Ba/Nb co-substituted Pca2₁ HfO2 (Ba on 6.25% of cation sites, Nb on 12.5% of cation sites) (cell and ions relaxed to zero stress, single Hf26Nb4Ba2O64 SQS cell) was studied in r²SCAN+rVV10, where its average AIM (Bader) charge of Nb equals 2.87 e, its average AIM (Bader) charge of Hf equals 2.73 e, its average AIM (Bader) charge of Ba equals 1.53 e and its average AIM (Bader) charge of O equals -1.33 e.